DFT results

Crystal, Case, Functional, Remark, ΔE_ads for the molecularly adsorbed state (negative = stable) [eV]
amorphous SiO2 with 4.1 OH per nm², "HfCl4 adsorbed on a full inhibitor layer of pivalic acid (bound by tBuCOOH + OH* → C5H9O2* + H2O; 2.8 per nm²), less one molecule per cell,, 1.45 nm² cell", rev-vdW-DF2//r2SCAN+rVV10, not checked against measurements; one patch of a glass that a learned potential made; the slab has a lower form, -0.96